Computed values

Formula & Space group & Functional & Calculated band gap [eV] \\
\hline
Be$_{2}$AlPSe$_{2}$ & Cmc2$_{1}$, No. 36 & HSE06 & 3.2 \\